Simulation summary

With HSE06@PBE, we obtain for antifluorite Rb2O (Fm-3m) a calculated band gap Eg of 2.96 eV.
With SevenNet-l3i5 (machine-learned potential), we obtain for In2GaAlN4 (Cm) a ΔH_mix relative to Ga₃AlN₄ (Cm) and In₃AlN₄ (Cm) of 26.74 meV/atom.
With PBEsol, we obtain for an Y-for-La substitution in LaBi₂ (Cmce) (1 in 8) an a-axis length of 6.550 Å, a cell parameter along the b axis of 6.418 Å, a lattice parameter c of 18.01 Å, a mean distance between the dopant and its 9 nearest neighbours of 3.353 Å and a relative change in volume per atom of -0.971 %.
Calculations on the (112̄0) surface plane of PdNiIn₃ (P3m1) (6.7 Å film) with r2SCAN yield an average DOS within approximately ±0.2 eV of the Fermi level of 0.457 states/eV per atom.
Calculations on a thin (010)-oriented layer of iron monoboride (about 7 Å thick, with Mn for the outermost Fe) with PBE yield an average DOS within approximately ±0.2 eV of the Fermi level of 0.656 states/eV per atom, a spin polarization ratio near the Fermi energy of -47.02 % and a maximum spin magnetic moment on a single atom of 2.428 μ_B.
With LDA, we obtain for the (010) surface of CdSb (Pbca) (8.3 Å film) (remark: doubtful: it includes the strain energy of another functional's geometry) a specific surface energy of 0.50 J/m2.
Calculations on 2H-tantalum disulphide with vdW-DF-cx yield an average DOS within approximately ±0.2 eV of the Fermi level of 0.760 states/eV per atom.
Calculations on ordered Si₀.₅Ge₀.₅O₂ (Cmmm) with PW91 yield a calculated Eg^dir of 2.686 eV.